DFT results

formula	space group	theory	formation energy per atom [eV per atom]
monoclinic Cd2Al3InSe8	C2, monoclinic	PBEsol	-0.71